Simulation summary

SrTaP$_{2}$Br [Ima2] was studied in PET-OMAD-S (machine-learned potential), where its minimum optical phonon frequency ω$_{min}$ at the Γ point (imaginary modes negative) equals -46.59 cm-1.